## triclinic sodium copper manganese chloride (Na2CuMnCl6) (P1, no. 1)
r2SCAN+U results
electron effective mass along [110]: 7.2 m_0
effective electron mass at 18° to the c direction: 27 m_0

## NaBa3PdO6 (R-3c)
DFT (r2SCAN) results
magnetic polarization J: 0.066 T
spin polarization at the Fermi level: -98 %

## orthorhombic Sc6Pd5Sn intermetallic (Cmmm, no. 65)
DFT (r2SCAN) results
Fermi-level density of states g(E_F) in the presence of SOC: 0.64 per eV per atom

## hexagonal ScHfNi4Ga2 intermetallic (P-6m2, no. 187)
DFT (r2SCAN) results
unscreened Drude ħω_p: 4.45 eV
minimum unscreened plasma energy over polarizations: 3.15 eV
lowest plasmon energy ħω_pl: 14.45 eV
−ε′/ε″ (633 nm): 0.08
total solar absorptance of an opaque surface: 44 %
T_lum (film thickness 10 nm): 34 %

## rhombohedral GdGa3(BO3)4 (gadolinium gallium borate) (R32, no. 155)
DFT (r2SCAN) results
volume: 9.7 Å³/atom

## monoclinic potassium indium neptunium bromide (K2InNpBr8) (P2/m, no. 10)
r2SCAN+rVV10 shifted to the HSE06 gap results
refractive index n (λ → ∞): 1.79
clamped-ion dielectric permittivity ε(∞): 3.22
index of refraction at 589 nm: 1.86
Δn (long-wavelength limit): 0.084
optical anisotropy Δn (589 nm): 0.150
threshold energy for direct absorption of 1 per micrometer: 2.46 eV

## orthorhombic MgNi2Ga3 intermetallic (Cmcm, no. 63)
DFT (r2SCAN) results
spectral width of the hyperbolic regime: 0.00 eV
average interband ε₂ between 800 and 2500 nm: 33

## triclinic C24H34N2O10 (P-1, no. 2)
r2SCAN+rVV10 results
⟨q_Bader⟩(C): 0.42 e
⟨q_Bader⟩(H): 0.15 e
⟨q_Bader⟩(O): -1.26 e
⟨q_Bader⟩(N): -1.37 e

## CaIrZnIn (Cmc21)
DFT (r2SCAN) results
principal EFG component V_zz at the Ca site: -3.29 ×10²¹ V/m²
electric field gradient asymmetry η at the calcium nucleus: 0.93
magnitude of the Ca quadrupole coupling constant: 3.24 MHz
highest nuclear quadrupole resonance frequency of calcium: 0.630 MHz
principal EFG component V_zz at the Zn site: 4.17 ×10²¹ V/m²
electric field gradient asymmetry η at the zinc nucleus: 0.34

## tetragonal Cs2SCl4 (I4/mmm, no. 139)
r2SCAN+rVV10 results
5p orbital population per Cs atom (occupied states): 6.0
band center ε_5p − E_VBM of occupied Cs states: -6.91 eV
3p orbital population per S atom (occupied states): 3.8
3p orbital population per Cl atom (occupied states): 5.5
band center ε_3p − E_VBM of occupied Cl states: -2.16 eV

## tetragonal Zr4MnZn3 intermetallic (P4/mmm, no. 123)
DFT (r2SCAN) results
interband part of Im ε(ω) at a photon energy of 3 eV: 16
interband part of Im ε(ω) at a photon energy of 5 eV: 7.3

## monoclinic C14H19BrO4 (P2_1, no. 4)
r2SCAN+rVV10 results
electron DOS mass m_de: 6.4 m_0
N_c at 300 K: 4.1e+20 cm⁻³
energy offset of the second conduction band from the first: 0.00 eV
valence-band hole effective mass: 4.3 m_0
valence-band density-of-states effective mass: 12 m_0
300 K effective density of valence-band states N_V: 1e+21 cm⁻³